Simulation summary

Task: estimate the PBE+D3 result for a sheet of InGaS2 (two layers, parallel, S over S) (remark: doubtful).
Answer: conduction band minimum below the vacuum level 4.77 eV